- α-cristobalite SiO2(101) with 4.9 single silanols per nm², reaction O-HfI3* + NH3 → O-HfI2(NH2)* + HI (co-reactant's ligand exchange; following O-H* + HfI4 → O-HfI3* + HI; the grafted Hf is bonded to one O and one OH of the surface), 1.63 nm² cell: RPBE//r2SCAN+rVV10 (remark: not checked against measurements) adsorption energy prior to reaction, negative for binding -0.73 eV, energy of reaction between isolated reactants and isolated products 0.58 eV, reaction energy ΔE, separated reactants → separated products, at the most favorable site found 0.48 eV, ΔE_rxn from the separated reactants to the adsorbed products, prior to desorption 0.52 eV, desorption energy of the volatile product 0.07 eV
- Si(100)-2×1 saturated with coadsorbed NH2 and H (one pair per dimer, all NH2 on one side of the row), reaction N-H* + ZrCl4 → N-ZrCl3* + HCl (first ligand exchange), 1.18 nm² supercell: HSE06-D3(BJ)//r2SCAN+rVV10 (remark: not checked against measurements) adsorption energy prior to reaction (negative values indicate binding) -1.98 eV, E(separated products) − E(separated reactants) -0.19 eV, ΔE_rxn (separated reactants → separated products, best site found) -0.29 eV, energy of the adsorbed products relative to the separated reactants, prior to desorption -0.94 eV, energy of desorption of the volatile reaction product 0.74 eV